DFT results

When TaSb (space group P213, No. 198) is calculated with HSE06 hybrid DFT, the volume per atom is 19.6 Å^3/atom. When TaWAs2 (space group Imm2, No. 44) is calculated with HSE06 hybrid DFT, the calculated band-gap energy is 0.00 eV.